| Compound | Case | Theory | Remark | Transition-state interatomic distance of the Si–N bond made in the reaction [Å] | Transition-state interatomic distance of the Si–H bond made in the reaction [Å] | Transition-state interatomic distance of the H–Cl bond made in the reaction [Å] | d(Si–Cl) at the TS (bond cleaved) [Å] | d(Si–H) at the TS (bond cleaved) [Å] | d(N–H) at the TS (bond cleaved) [Å] |
|---|---|---|---|---|---|---|---|---|---|
| otherwise H-covered GaN(0001) | reaction SiH2Cl2(g) + NH2* → NH(SiH2Cl)* + HCl(g) (exchange with a surface group; the molecule's Si atom gives one of its own H atoms to the leaving group, and takes the surface's) at a surface Ga atom, H on three top atoms in four, a neighbouring Ga bears H, 1.05 nm² cell | r2SCAN+rVV10 | other bonds change too; the saddle covers only a later part of the step; the surface rearranged as it relaxed | 1.73 | 2.77 | 2.90 | 3.44 | 1.47 | 1.96 |